Simulation summary

CoGePd (space group P4/nmm, no. 129) was studied in WC, where its net magnetic moment μ equals 0.15 μB per atom.